[r2SCAN with a full core hole] amorphous In-Ga-Zn-O (In:Ga:Zn = 1:3:6), O atom (neighbours Ga at 1.85 Å (which has 4 O), Zn at 2.01 Å (3 O), Zn at 2.07 Å (5 O), Ga at 2.13 Å (5 O); 2.76 Å from the defect) at an O vacancy (charge 0; the missing O was bonded to 1 Ga and 3 Zn; nearest metals Zn at 1.7 Å, Zn at 1.7 Å, Zn at 1.9 Å, Ga at 2.1 Å and Ga at 3.3 Å) (remark: such values missed their lab check; a learned potential made the glass): shift of the onset of the O K-edge absorption (relative to the same atom without the defect) = -0.15 eV, shift of the centroid of the O K-edge absorption (relative to the same atom without the defect) = -0.21 eV
[optB88-vdW//rev-vdW-DF2] MeCp-precovered Rh(211) (1.7 ligands/nm²) with adsorbed NH2, 1.78 nm² of surface per periodic cell (remark: the same calculation in rev-vdW-DF2 missed its lab check on clean surfaces; the layer has a lower arrangement that the search missed): formation energy (against NH3(g) and H2(g)) = -0.94 eV
[HSE06 on r2SCAN geometries] amorphous In-Zn oxide (In:Zn = 1:1), O atom (bonded to 1 In and 3 Zn; 2.79 Å from the defect) at an O vacancy (charge +2; the missing O was bonded to 2 In and 2 Zn; nearest metals Zn at 2.1 Å, Zn at 2.2 Å, In at 2.3 Å, In at 2.8 Å and In at 3.3 Å) (remark: such values missed their lab check; a learned potential made the glass): quadrupole coupling C_Q of ¹⁷O = 1.76 MHz
[r2SCAN] Ga7AlAs8 (F-43m), Sr on Ga's site, an ordered alloy, on the 24g site with 4 As neighbours at a mean 2.46 Å: distance from the Sr atom to its nearest neighbour, As (charge 0) = 2.83 Å, displacement of the Sr atom from the lattice site (charge 0) = 0.90 Å, distance from the Sr atom to its nearest neighbour, As (charge -1) = 2.85 Å, displacement of the Sr atom from the lattice site (charge -1) = 0.63 Å
[r2SCAN+rVV10] glassy HfAl2O5, reaction Hf-O + HCl → Hf-Cl + H-O of one molecule with one Hf-O bond, at one 2.07 Å bond picked as typical, with the attacked Hf bonded to 7 O, and the leaving O to 1 Al and 2 Hf at angles of 109° and 114° to the bond, before the molecule comes (remark: a learned potential made the glass): Bader charge of the attacked Hf = 2.65 e, Bader charge of the leaving O = -1.41 e
[rev-vdW-DF2] AlH(CH3) on the Al-terminated (110) surface of Al3Ti precovered with 10.0 Cl/nm², 1.4 nm² of surface per periodic cell (remark: the surface itself rearranges; the layer rearranges into a lower form than its reference; an adsorbed state may be short-lived; may include a further rebuilding of the surface): Al-C bond length within the adsorbate = 1.95 Å, C-H bond length within the adsorbate = 1.10 Å, Al-H bond length within the adsorbate = 1.58 Å
[PBEsol at r2SCAN's lattice] rutile germanium oxide (P42/mnm, No. 136), F(O)–N(O) complex, orthorhombic C_2v center, charge q = 0: mean distance from N to 3 Ge neighbours (for the defect's N) = 1.819 Å, bond length F-Ge (the shortest at the defect) = 1.980 Å
[r2SCAN] an N vacancy with added F near the interface of Si3N4 on the polar faces of GaN, 6.0 Å into the GaN from interface 2, the N face, (000-1), of GaN against Si3N4 (remark: one site in one model; not checked against measurements): binding energy (positive if bound) relative to interstitial F 4.9 Å into the GaN (Fermi level at the VBM of GaN) = 5.71 eV, binding energy (positive if bound) relative to interstitial F 4.9 Å into the GaN (Fermi level at mid-gap of GaN) = 4.26 eV, binding energy (positive if bound) relative to interstitial F 4.9 Å into the GaN (Fermi level at the CBM of GaN) = 2.58 eV
[r2SCAN] amorphous GaZnO_x (Ga/Zn = 1/1), O atom (bonded to 1 Ga and 3 Zn; 3.34 Å from the defect) at an O vacancy holding two H (charge +2; as one H on metal and a hydroxyl; the missing O was bonded to 2 Ga and 1 Zn; nearest metals Ga at 1.5 Å, Zn at 2.4 Å, Ga at 2.5 Å, Zn at 3.1 Å and Zn at 3.3 Å) (remark: such values missed their lab check; a learned potential made the glass): quadrupole coupling C_Q of ¹⁷O = -2.89 MHz, field-gradient asymmetry η = 0.65
[PBEsol on r2SCAN geometries] molybdenum mononitride (Pnma, No. 62), vacancy-assisted yttrium migration, substituting for Mo, with an Mo vacancy partner, cell setting b < c < a, rich conditions bounded by the elemental phases or by spontaneous vacancy formation, other compounds neglected (remark: the same calculation in r2SCAN missed its lab check; the perfect host can distort, which makes this less sure; a structure wasn't relaxed in its final electronic state; diffusion in real samples may be far faster): activation energy of diffusion with equilibrium vacancies (Mo-rich) = 3.82 eV, activation energy of diffusion with equilibrium vacancies (N-rich) = 2.75 eV
[HSE06] As-on-Ga substitution close to the HfO2/GaAs(110) heterointerface, 4.9 Å deep in GaAs at the lower interface 2, GaAs(110)/HfO2, 4 As neighbours (remark: one site in one model): net spin moment (charge state 0) = 0.00 μB, length of the As atom's shortest bond, to As (charge state 0) = 2.535 Å, intrinsic atomic orbital (IAO) charge of the As atom (charge state 0) = 0.17 e
[optB86b-vdW] a bilayer of PtSSe (S-Pt-Se from the bottom) on PtS2 sliding from AbC AcB to AbC BaC stacking, sites lettered from the bottom, anions in capitals, strained to a common lattice (remark: not checked against measurements): lattice constant = 3.582 Å, change in the electrostatic potential step (vacuum above minus below) = -203.0 mV, switchable 2D polarization (half the magnitude of the change in the vertical dipole per area) = 0.899 pC/m
[rev-vdW-DF2] fluorinated β-Ga2O3(010), with 2.9 terminal F and 8.7 bridging F per nm², band of the antisymmetric Ga-F stretch of F bonded to two Ga (4 modes per cell), cell covering 1.4 square nanometres (remark: not checked against measurements): infrared intensity (per cell, field normal to the surface) = 55 km/mol
[RPBE//rev-vdW-DF2] reaction Sc(Me-amd)3* + H* → Sc(Me-amd)2* + HMe-amd* on Sc/Si-terminated ScSi(010) (axes c < a < b), HMe-amd: N,N'-dimethylacetamidine, Me-amd: N,N'-dimethylacetamidinate (remark: this method puts whole depositions too far uphill): reaction energy (each species adsorbed separately) = 0.28 eV
[DLPNO-CCSD(T)/CBS//B3LYP-D4 plus ωB97M-V/SMD solvation] the aqueous cleavage of the Si-Si bond of SiH2(SiH3)-SiH3 (a cluster model of silicon) by HF, 1 further explicit water, etchant at 1 mol/L, associative path (remark: this method missed its lab check; a structure keeps a stray imaginary mode): Gibbs energy of the intermediate relative to the separated reactants (adduct, 25 °C) = 148.9 kJ/mol
[RPBE + defect scattering theory] trinickel silicide (Pm-3m, No. 221), added Si atom, occupying a Ni site after displacing its Ni atom (remark: not checked against measurements; less reliable, as a host atom has left its site): residual resistivity in the dilute limit = 121 μΩ cm per at.%